Simulation summary

- Br$_{2}$CoF$_{2}$K$_{2}$ (space group C2/m): HSE06 calculated largest spacing between adjacent energy levels near the Fermi level 4.676 eV, calculated electronic gap between occupied and empty levels 4.676 eV, largest atomic spin magnetic moment 2.715 μB
- As$_{5}$La$_{8}$P (space group I-4), neutral As-site vacancy (VAs) (site 2 of 2), periodic cell with 28 atoms: vdW-DF3-opt1 near-Fermi-level density of states (DOS, window half-width ≈ 0.4 eV) 0.915 states/eV per atom
- AlNbCN (space group P3m1), Cl substituting for C, 1 in 9: r²SCAN unit-cell parameter a 3.214 Å, cell length c 5.668 Å, average bond length at the dopant site (4 nearest neighbors) 2.394 Å, relative variation of the volume per atom 1.000 %
- Mg$_{3}$Si$_{2}$ (space group P4/mbm), neutral Mg interstitial (Mg$_\text{i}$), periodic cell with 40 atoms: HSE06 near-Fermi-level density of states (DOS, window half-width ≈ 0.4 eV) 0.264 states/eV per atom
- tin disulfide (SnS$_{2}$) (space group I4$_{1}$/amd), Fe incorporated on the Sn sublattice (FeSn), 1 in every 8 substituted: HSE06 calculated electronic gap between occupied and empty levels 1.334 eV, total spin moment per cell 2 μB, largest atomic spin magnetic moment 2.356 μB
- GeS$_{2}$Se$_{2}$Sn (space group P2$_{1}$/m), Si incorporated on the Sn sublattice (SiSn), 1 in every 4 substituted: rVV10 calculated electronic gap between occupied and empty levels 0.058 eV
- Al$_{3}$Ga$_{5}$N$_{6}$P$_{2}$ (space group Cm), Ge incorporated on the P sublattice (GeP) (next to 3 Al and 1 Ga), 1 in every 4 substituted: PET-OMat-S (machine-learned potential) ΔE$_{sub}$ 2.35 eV
- Ti3VTe6 (space group R-3), neutral V-on-Ti antisite (6-fold site), 30-atom cell, from the pure elements: GGA-PBEsol E$_{f}$ 1.12 eV